Calculated properties

[r2SCAN + Landauer transport] junction of (110)-oriented bcc tungsten with (0001)-oriented C40-phase TaSi2, listed from the bottom up, matched at 11:4 surface cells, strained by up to 1.9%, each crystal's close-packed rows turned from the last one's by 11° (remark: this method missed its lab check on sharp joins of pure metals; an idealized interface): RA product = 2.99 fΩ m², ⟨R⟩ for electrons impinging from the bottom W lead = 75.3 %, mean electron reflection probability, upper TaSi2 side = 42.6 %, Landauer conductance per unit area = 0.1972 ×10¹⁵ S/m²
[r2SCAN + Landauer transport] interface between Al- and Al2-terminated θ-CuAl2(110) slabs with 3.3 interfacial O atoms per nm², listed from the bottom up, close-packed rows parallel (remark: this method missed its lab check on sharp joins of pure metals; an idealized interface): RA product = 0.488 fΩ m², mean electron reflection probability = 30.4 %, Landauer conductance per unit area = 0.6230 ×10¹⁵ S/m²
[PBEsol + Landauer transport] the asymmetric 40.5° grain boundary (5 -14 3)/(-5 -13 6) (Σ23) in bcc W (remark: the same calculation in r2SCAN missed its lab check): RA product = 1.40 fΩ m², R̄ (incident from (5 -14 3) grain) = 57.2 %, R̄ (incident from (-5 -13 6) grain) = 56.4 %, Landauer conductance per unit area = 0.4052 ×10¹⁵ S/m²
[PBEsol + Landauer transport] Σ35 (513)[11-2] symmetric tilt grain boundary in fcc Ir (remark: the same calculation in r2SCAN missed its lab check): RA product = 0.503 fΩ m², mean electron reflection probability = 50.7 %, Landauer conductance per unit area = 1.009 ×10¹⁵ S/m²
[LAK + Landauer transport] rock-salt TiN(001) / hcp Ru(0001) junction, listed from the bottom up, matched at 11:16 surface cells, strained by up to 1.5%, each crystal's close-packed rows turned from the last one's by 4° (remark: the same calculation in r2SCAN missed its lab check on sharp joins of pure metals; an idealized interface; a lower structure may exist): RA product = 1.13 fΩ m², mode-averaged reflection probability of electrons injected from the bottom TiN electrode = 52.4 %, mean reflection coefficient for electrons arriving from the top Ru layer = 68.5 %, Landauer conductance per unit area = 0.5366 ×10¹⁵ S/m²
[PBEsol + Landauer transport] Al-terminated θ-CuAl2(110) / one sheet of graphene / Al-terminated θ-CuAl2(110) junction, listed from the bottom up, matched at 1:4:1 surface cells, strained by up to 1.3%, each crystal's close-packed rows turned from the last one's by 28° then 28°, taking the sheet's zigzag rows (remark: the same calculation in r2SCAN missed its lab check on sharp joins of pure metals; an idealized interface; may not be converged): RA product = 32.1 fΩ m², mean electron reflection probability = 96.8 %, Landauer conductance per unit area = 0.03012 ×10¹⁵ S/m²
[PBEsol + SOC + Landauer transport] C40 TaSi2(0001) / 7 atomic planes of N-terminated rock-salt TiN(111) / C40 TaSi2(0001) junction, listed from the bottom up, matched at 3:7:3 surface cells, strained by up to 3%, each crystal's close-packed rows turned from the last one's by 17° then 17° (remark: the same calculation in r2SCAN missed its lab check on sharp joins of pure metals; an idealized interface): RA product = 5.82 fΩ m², mean electron reflection probability = 67.0 %, Landauer conductance per unit area = 0.1152 ×10¹⁵ S/m²
[r2SCAN + Landauer transport] the Σ67 (972)[-111] symmetric tilt grain boundary in fcc Rh (remark: this method missed its lab check; may not be converged): RA product = 0.357 fΩ m², mean electron reflection probability = 45.2 %, Landauer conductance per unit area = 1.267 ×10¹⁵ S/m²
[LAK + Landauer transport] C54 TiSi2(001) / 7.7 N atoms per nm² / bcc Mo(110) junction, listed from the bottom up, matched at 4:11 surface cells, strained by up to 2%, each crystal's close-packed rows turned from the last one's by 13°, with a the shortest axis and c the longest (remark: the same calculation in r2SCAN missed its lab check on sharp joins of pure metals; an idealized interface; a lower structure may exist): RA product = 1.98 fΩ m², mode-averaged reflection probability of electrons injected from the bottom TiSi2 electrode = 44.5 %, mean reflection coefficient for electrons arriving from the top Mo layer = 73.0 %, Landauer conductance per unit area = 0.2963 ×10¹⁵ S/m²
[PBEsol + Landauer transport] fcc Cu(111) / AlAu2-terminated P21/m AuAl(101) junction, listed from the bottom up, matched at 11:2 surface cells, strained by up to 2.1%, each crystal's close-packed rows turned from the last one's by 7° (remark: the same calculation in r2SCAN missed its lab check on sharp joins of pure metals; an idealized interface): RA product = 0.904 fΩ m², ⟨R⟩ for electrons impinging from the bottom Cu lead = 59.2 %, mean electron reflection probability, upper AuAl side = 23.1 %, Landauer conductance per unit area = 0.4553 ×10¹⁵ S/m²
[LAK + Landauer transport] Σ7 (321)[-111] symmetric tilt grain boundary in fcc Cu (remark: the same calculation in r2SCAN missed its lab check): RA product = 0.163 fΩ m², mean electron reflection probability = 15.7 %, Landauer conductance per unit area = 0.9625 ×10¹⁵ S/m²
[r2SCAN + Landauer transport] N-terminated rock-salt TaN(111) / MnP-type NiSi(010) junction, listed from the bottom up, matched at 10:3 surface cells, strained by up to 1.7%, each crystal's close-packed rows turned from the last one's by 7° (remark: this method missed its lab check on sharp joins of pure metals; an idealized interface; may not be converged): RA product = 3.30 fΩ m², mode-averaged reflection probability of electrons injected from the bottom TaN electrode = 86.8 %, mean electron reflection probability, upper NiSi side = 59.5 %, Landauer conductance per unit area = 0.2219 ×10¹⁵ S/m²
[r2SCAN + Landauer transport] bcc Mo(110)/Mo(110) interface with 7.1 × 10¹⁴ Si atoms/cm² between the two sides, listed from the bottom up, close-packed rows parallel (remark: this method missed its lab check on sharp joins of pure metals; an idealized interface; a lower structure may exist): RA product = 1.20 fΩ m², mean electron reflection probability = 58.1 %, Landauer conductance per unit area = 0.4853 ×10¹⁵ S/m²
[PBEsol + Landauer transport] Al-substituted Σ27 (1 -4 1)/(-11 -4 5) asymmetric boundary (Ni site, θ = 35.4°) of CsCl-type NiAl, lowest arrangement found, 3.83 antisite atoms per nm² (remark: the same calculation in r2SCAN missed its lab check on pure metals' clean boundaries): RA product = 0.881 fΩ m², R̄ (incident from (1 -4 1) grain) = 46.6 %, R̄ (incident from (-11 -4 5) grain) = 48.0 %, Landauer conductance per unit area = 0.5372 ×10¹⁵ S/m²
[r2SCAN + Landauer transport] Si substituting for Ti at the asymmetric 82° grain boundary (-1 3 -2)/(-1 0 1) in C54 TiSi2, lowest arrangement found, 2.48 antisite atoms per nm², with a the shortest axis and c the longest (remark: this method missed its lab check on pure metals' clean boundaries): RA product = 2.23 fΩ m², R̄ (incident from (-1 3 -2) grain) = 58.1 %, R̄ (incident from (-1 0 1) grain) = 59.2 %, Landauer conductance per unit area = 0.2634 ×10¹⁵ S/m²
[PBEsol + Landauer transport] Σ3 (11-1)/(-1-15)[1-10] asymmetric tilt grain boundary in rock-salt TaC (remark: the same calculation in r2SCAN missed its lab check on pure metals' clean boundaries): RA product = 2.69 fΩ m², R̄ (incident from (11-1) grain) = 75.7 %, R̄ (incident from (-1-15) grain) = 72.8 %, Landauer conductance per unit area = 0.2762 ×10¹⁵ S/m²
[LAK + Landauer transport] Σ17 (530)[001] symmetric tilt grain boundary in bcc Ta (remark: the same calculation in r2SCAN missed its lab check): RA product = 0.715 fΩ m², mean electron reflection probability = 54.2 %, Landauer conductance per unit area = 0.7578 ×10¹⁵ S/m²
[PBEsol + Landauer transport] asymmetric 52.2° grain boundary (3 -4 0)/(2 -11 10) (Σ75) in fcc Au (remark: the same calculation in r2SCAN missed its lab check; may depend on the cell's size; may not be converged): RA product = 0.265 fΩ m², mean electron reflection probability = 19.2 %, Landauer conductance per unit area = 0.7244 ×10¹⁵ S/m²
[r2SCAN + Landauer transport] the fcc Ir(111) / CsCl-type IrAl(110) junction, listed from the bottom up, matched at 15:8 surface cells, strained by up to 1.9%, close-packed rows parallel (remark: this method missed its lab check on sharp joins of pure metals; an idealized interface): RA product = 4.55 fΩ m², ⟨R⟩ for electrons impinging from the bottom Ir lead = 91.5 %, mean electron reflection probability, upper IrAl side = 50.8 %, Landauer conductance per unit area = 0.1564 ×10¹⁵ S/m²
[PBEsol + Landauer transport] bcc Mo(110) / W-terminated W5Si3-type W5Si3(110) junction, listed from the bottom up, matched at 18:4 surface cells, strained by up to 2.3%, each crystal's close-packed rows turned from the last one's by 7° (remark: the same calculation in r2SCAN missed its lab check on sharp joins of pure metals; an idealized interface; may not be converged): RA product = 2.60 fΩ m², ⟨R⟩ for electrons impinging from the bottom Mo lead = 78.9 %, mean electron reflection probability, upper W5Si3 side = 50.3 %, Landauer conductance per unit area = 0.2481 ×10¹⁵ S/m²
[PBEsol + Landauer transport] hcp Ru(0001) / 4 atomic planes of fcc Al(111) / hcp Ru(0001) junction, listed from the bottom up, strained by up to 2.8%, close-packed rows parallel (remark: the same calculation in r2SCAN missed its lab check on sharp joins of pure metals; an idealized interface): RA product = 1.59 fΩ m², mean electron reflection probability = 72.6 %, Landauer conductance per unit area = 0.4553 ×10¹⁵ S/m²
[LAK + Landauer transport] the fcc Ir(111) / 4 atomic planes of CsCl-type RuAl(110) / fcc Ir(111) junction, listed from the bottom up, matched at 15:8:15 surface cells, strained by up to 2.2%, close-packed rows parallel, the two leads twinned (remark: the same calculation in r2SCAN missed its lab check on sharp joins of pure metals; an idealized interface): RA product = 2.27 fΩ m², mean electron reflection probability = 80.6 %, Landauer conductance per unit area = 0.3545 ×10¹⁵ S/m²
[LAK + Landauer transport] bcc W(110) / 1 atomic plane of rock-salt TiN(001) / bcc W(110) junction, listed from the bottom up, matched at 15:12:15 surface cells, strained by up to 2.2%, each crystal's close-packed rows turned from the last one's by 8° then 8° (remark: the same calculation in r2SCAN missed its lab check on sharp joins of pure metals; an idealized interface; a layer is distorted or partly rebuilt; a lower structure may exist): RA product = 2.18 fΩ m², mean electron reflection probability = 60.3 %, Landauer conductance per unit area = 0.2761 ×10¹⁵ S/m²
[r2SCAN + Landauer transport] the Σ19 (331)[1-10] symmetric tilt grain boundary in rock-salt ZrN (remark: this method missed its lab check on pure metals' clean boundaries; may not be converged): RA product = 1.12 fΩ m², mean electron reflection probability = 56.2 %, Landauer conductance per unit area = 0.5004 ×10¹⁵ S/m²
[PBEsol + Landauer transport] the (22-43)[1-100] symmetric tilt grain boundary in hcp Ru (remark: the same calculation in r2SCAN missed its lab check): RA product = 0.584 fΩ m², mean electron reflection probability = 48.7 %, Landauer conductance per unit area = 0.8338 ×10¹⁵ S/m²
[r2SCAN + Landauer transport] Mo (bcc)/Rh (fcc) heterojunction with (110)/(111) interface planes, listed from the bottom up, matched at 9:11 surface cells, strained by up to 2.2%, each crystal's close-packed rows turned from the last one's by 5° (remark: this method missed its lab check; an idealized interface): RA product = 0.936 fΩ m², ⟨R⟩ for electrons impinging from the bottom Mo lead = 44.4 %, mean reflection coefficient for electrons arriving from the top Rh layer = 72.6 %, Landauer conductance per unit area = 0.6250 ×10¹⁵ S/m²
[r2SCAN + Landauer transport] Σ83 (119)[1-10] symmetric tilt grain boundary in fluorite NiSi2 (remark: this method missed its lab check on pure metals' clean boundaries; may not be converged): RA product = 4.30 fΩ m², mean electron reflection probability = 68.9 %, Landauer conductance per unit area = 0.1604 ×10¹⁵ S/m²
[LAK + Landauer transport] MnP-type NiSi(010) / 7 atomic planes of N-terminated rock-salt TiN(111) / bcc W(110) junction, listed from the bottom up, matched at 4:15:16 surface cells, strained by up to 4.1%, close-packed rows parallel (remark: the same calculation in r2SCAN missed its lab check on sharp joins of pure metals; an idealized interface; may not be converged; a lower structure may exist): RA product = 7.76 fΩ m², mode-averaged reflection probability of electrons injected from the bottom NiSi electrode = 81.1 %, mean reflection coefficient for electrons arriving from the top W layer = 84.8 %, Landauer conductance per unit area = 0.1069 ×10¹⁵ S/m²
[PBEsol + SOC + Landauer transport] junction of two C11b WSi2(110) leads separated by 7 atomic planes of N-terminated NaCl-type TaN(111), listed from the bottom up, matched at 3:7:3 surface cells, strained by up to 3.4%, each crystal's close-packed rows turned from the last one's by 19° then 19° (remark: the same calculation in r2SCAN missed its lab check on sharp joins of pure metals; an idealized interface; a layer is distorted or partly rebuilt; sensitive to the cell, as the crystal has few channels; a lower structure may exist): RA product = 30.4 fΩ m², mean electron reflection probability = 80.5 %, Landauer conductance per unit area = 0.02650 ×10¹⁵ S/m²
[PBEsol + Landauer transport] (338)[1-10] symmetric tilt GB in C11b-structure WSi2 (remark: the same calculation in r2SCAN missed its lab check on pure metals' clean boundaries; a lower structure may exist; sensitive to the cell, as the crystal has few channels): RA product = 18.8 fΩ m², mean electron reflection probability = 75.4 %, Landauer conductance per unit area = 0.04018 ×10¹⁵ S/m²
[PBEsol + Landauer transport] the Σ3 (11-1)/(-1-15)[1-10] asymmetric tilt grain boundary in rock-salt TiC (remark: the same calculation in r2SCAN missed its lab check on pure metals' clean boundaries): RA product = 26.4 fΩ m², R̄ (incident from (11-1) grain) = 89.7 %, R̄ (incident from (-1-15) grain) = 89.1 %, Landauer conductance per unit area = 0.03393 ×10¹⁵ S/m²
[PBEsol + SOC + Landauer transport] Σ11 (441)/(-2-25)[1-10] asymmetric tilt grain boundary in CsCl-type IrAl (remark: the same calculation in r2SCAN missed its lab check on pure metals' clean boundaries; may not be converged): RA product = 11.3 fΩ m², R̄ (incident from (441) grain) = 77.4 %, R̄ (incident from (-2-25) grain) = 77.8 %, Landauer conductance per unit area = 0.06888 ×10¹⁵ S/m²